DFT results

Calculations on a lanthanum-for-strontium substitution (La$_\text{Sr}$) in ordered Sr$_{0.5}$Ca$_{0.5}$Bi$_{3}$ (P4/mmm) (site fraction 1/4) with HSE12s (remark: doubtful) yield a density of states within about 0.4 eV of the Fermi level of 0.497 states/eV per atom.

With r2SCAN+D3(BJ)+SOC, we obtain for La$_{5}$RuSn$_{2}$ (Pbam) a density of states within about 0.4 eV of the Fermi level of 0.805 states/eV per atom.

With LDA, we obtain for LaScGa$_{2}$(110) surface (Fm$\bar{3}$m) (12.5-Å-thick slab) (remark: doubtful: it includes the strain energy of another functional's geometry) a surface energy of 1.2 J/m2.

Calculations on Nb$_{4}$Ni (Fmmm) with PBEsol yield a density of states within about 0.2 eV of the Fermi level of 0.987 states/eV per atom.

With LDA, we obtain for Mg$_{3}$V$_{2}$O$_{8}$(0001) surface (R$\bar{3}$m) (4.6-Å-thick slab) an ionization energy of 4.3 eV.

Calculations on the (100) surface of La2SbTe3 (P4/nmm) (6.6 Å film) with HSE06 yield a calculated band gap of 0.0 eV.

Calculations on Hf$_{2}$CoSn(010) surface (P2$_{1}$/m) (7.2-Å-thick slab) with HSE06 yield a calculated band gap of 0.0 eV.

With MGGAC, we obtain for Y$_{3}$Au$_{2}$Zn(110) surface (P4/mmm) (7.5-Å-thick slab) a work function of 3.6 eV.

With PBEsol, we obtain for a gold-for-mercury substitution (Au$_\text{Hg}$) (next to 1 Se and 3 Te) in Cd$_{4}$Hg$_{2}$Se$_{3}$Te$_{3}$ (P3m1) (site fraction 1/6) (remark: doubtful: the moment doesn't fit the electron count, so bands are partly filled on this k-mesh) a net spin moment of the cell of 0.597 μB and a largest spin moment on one atom of 0.068 μB.

Calculations on SrPdF$_{6}$(11$\bar{2}$0) surface (R$\bar{3}$m) (7.3-Å-thick slab) with PBEsol yield a calculated smallest direct gap of 2.089 eV.

Calculations on the (11-20) surface of Ni2AgCuAl6 (P3m1) (8.2 Å film) with MACE-MPA-0 (machine-learned potential) yield a surface energy of 1.2 J/m2.

Calculations on the (001) surface of Pd4Ag5 (I4/mmm) (4.0 Å film) with HSE06 yield a calculated band gap of 0.0 eV.

With HSE06, we obtain for the (100) surface of MnFe3PtNi3 (Imm2) (8.9 Å film) a calculated band gap of 0.0 eV.

With PBEsol, we obtain for Ir$_{3}$Rh$_{3}$Pt$_{2}$Al$_{8}$ (Fmm2) a formation energy of -1.0 eV/atom.

Calculations on a neutral P vacancy in YRh5SnP2 (P4/mmm) (36-atom cell) with HSE06 yield a density of states within about 0.4 eV of the Fermi level of 0.377 states/eV per atom.

Calculations on the (100) surface of HfRh2Al5 (I4/mmm) (10.1 Å film) with optPBE-vdW (remark: doubtful: it includes the strain energy of another functional's geometry) yield a surface energy of 1.8 J/m2.

With PBEsol, we obtain for BaMg$_{2}$AgGa(100) surface (I4mm) (9.3-Å-thick slab) a surface energy of 0.8 J/m2.

With r2SCAN+rVV10, we obtain for the (100) surface of PtNi3 (I4/mmm) (5.4 Å film) (remark: doubtful: it includes the strain energy of another functional's geometry) a surface energy of 2.8 J/m2.

Calculations on a zirconium-for-scandium substitution (Zr$_\text{Sc}$) in Sc$_{2}$HfIn (P4/mmm) (site fraction 1/16) with PBEsol yield a density of states within about 0.4 eV of the Fermi level of 0.986 states/eV per atom.

With SevenNet-0 (machine-learned potential), we obtain for AuAg$_{2}$Sn$_{4}$ (C2/m) (remark: doubtful: it relaxed to a cell whose proportions differ from the given one's by over 8%) a formation energy of -0.1 eV/atom.

With SOGGA, we obtain for the (110) surface of ZnGeN2 (I-42d) (9.6 Å film) an electron affinity of 4.3 eV.

With HSE06, we obtain for Fe$_{3}$Pt(100) surface (I4/mmm) (3.7-Å-thick slab) a calculated band gap of 0.0 eV.

Calculations on the (11-20) surface of MgBiO3 (R-3) (11.1 Å film) with r2SCAN yield an ionization energy of 6.1 eV.

Calculations on CaZnOS(11$\bar{2}$0) surface (P6$_{3}$mc) (5.6-Å-thick slab) with LDA (remark: doubtful: it includes the strain energy of another functional's geometry) yield a surface energy of 1.0 J/m2.

Calculations on a (100) slab of Pb$_{2}$SnS$_{3}$ (film thickness ~8 Å, {110}-oriented with respect to the parent cubic axes, Hg in place of the outermost Pb) with LDA+U yield an electron affinity of 5.0 eV.

With r2SCAN, we obtain for a germanium-for-carbon substitution (Ge$_\text{C}$) in YbNi$_{2}$B$_{2}$C (I4/mmm) (site fraction 1/5) a lattice constant a of 3.581 Å, a lattice constant c of 10.28 Å, a mean distance from the doped site to its 2 nearest neighbours of 2.145 Å and a change in volume per atom of 4.127 %.

With PET-OMAD-S (machine-learned potential), we obtain for a neutral In-on-Te antisite in Pd7InBi2Te2 (I4/mmm) (24-atom cell, from the pure elements) a formation energy of 0.0 eV.

Calculations on HfRhZn$_{2}$ (Cmm2) with TM yield a density of states within about 0.4 eV of the Fermi level of 0.580 states/eV per atom.

Calculations on La$_{3}$P$_{2}$ (R$\bar{3}$m) with PBEsol yield a formation energy of -1.2 eV/atom.

With r2SCAN+D3(BJ), we obtain for a sodium-for-hafnium substitution (Na$_\text{Hf}$) (site 3 of 3) in Hf$_{5}$Ti$_{2}$C$_{7}$ (P$\bar{1}$) (site fraction 1/10) a density of states within about 0.4 eV of the Fermi level of 0.254 states/eV per atom.

Calculations on Ca3Bi3As2PSe3 (Cm) with HSE06 yield a shear modulus (Hill average) of 34.20 GPa, a Young's modulus (Hill average) of 84.68 GPa, a Poisson's ratio (Hill average) of 0.238, a longitudinal speed of sound in a polycrystal of 4.060 km/s, a transverse speed of sound in a polycrystal of 2.381 km/s and an elastic Debye temperature of 262.9 K.

Calculations on La$_{2}$CuZnSi$_{2}$ (P$\bar{6}$m2) with r2SCAN yield a volume of 22 Å³/atom.